First-principles data

DFT-r2SCAN gives scandium boride (ScB₄) (space group P4/mbm) a heat of formation of -0.53 eV atom⁻¹.
DFT-r2SCAN predicts that HfNiAu intermetallic (space group P-6m2) has a Fermi velocity (RMS average) of 4.83 10⁵ m/s, a Drude plasma frequency for E ∥ a of 5.65 eV, a ħω_p,b of 5.65 eV and an ωp,c of 4.65 eV.
r²SCAN, from the Fermi surface gives Nb₂InC MAX phase a direction-averaged plasma frequency of 4.19 eV.
r²SCAN+DMFT at 600 K with a fixed double counting, paramagnetic, from the conductivity under 0.5 eV predicts that Y3Co4 (space group Immm) has a DMFT plasma energy from the partial conductivity sum rule with a cutoff of 0.5 eV of 3.26 eV.
G₀W₀@r²SCAN gives Rh3In2S2 (space group R-3m) a G0W0 quasiparticle lifetime of electrons 2 eV above the Fermi level of 5.2 fs, an inelastic mean free path (IMFP) of 2 eV electrons from G₀W₀ of 2.3 nm, an inelastic mean free path (IMFP) of 5 eV electrons from G₀W₀ of 1.29 nm, a hot-hole lifetime at 2 eV (G0W0) of 3.1 fs and a hole IMFP at 2 eV (G0W0) of 0.7 nm.
r²SCAN with the coupling to phonons predicts that D019 MgCd₃ has an electronic heat capacity coefficient calculated with r2SCAN, after any correction for spin-orbit interaction of 3.62 mJ/(mol K²).
Experimentally, TiO2 (anatase, I41/amd) has a smallest direct gap of 3.5 eV. DFT-HSE06 predicts that TiO₂-II has a calculated direct band gap of 4.27 eV.
r²SCANh predicts that radium strontium zirconium oxide (RaSr₃Zr₄O₁₂) (space group P4/mmm) has a magnetic moment of 0.00 μ_B/atom.
r²SCAN+rVV10 predicts that the (001) facet of bismuth indium tantalum oxide (BiInTa₂O₈) (space group P-1) has an ionisation energy of 6.23 eV.
r²SCAN, from the Fermi surface predicts that hafnium titanium carbide (HfTi₂C) (space group Cmmm) has a direction-averaged plasma frequency of 3.81 eV.
Experimentally, SiO2 (amorphous, fused silica) has a band gap of 9.0 eV (298 K). DFT-HSE06 gives α-cristobalite SiO₂ (space group P4₁2₁2) a calculated band gap of 7.51 eV.
r²SCAN+rVV10 predicts that RbIn₂Sn₂ intermetallic (space group I4/mmm) has a heat of formation of -0.24 eV atom⁻¹.
DFT-r2SCAN gives rubidium barium bismuth oxide (RbBa₂Bi₂O₇) (space group I4/mmm) a magnetic moment of 0.00 μ_B/atom.
DFT-r2SCAN predicts that La4Re6O19 (space group I23) (remark: only rough, in a semimetal) has a second-largest principal plasma energy ħω_p as a fraction of the largest of 0.64.
Measurements on ZnO (P63mc) find a formation enthalpy of -350.5 kJ/mol (hexagonal, 298 K). DFT-r2SCAN gives zincite (ZnO) a heat of formation of -1.64 eV atom⁻¹.
PBEsol+DMFT at 600 K, paramagnetic predicts that potassium vanadium oxide (K₃V₃O₈) (space group P-3m1) (double counting: following, kelvin: 600) has a band gap of the paramagnetic state from DMFT of 1.0 eV, a maximum persistent local magnetic moment along one axis in the paramagnetic state (DMFT) of 1.89 μ_B and a highest DMFT-calculated instantaneous local moment along the quantization axis of 2.14 μ_B.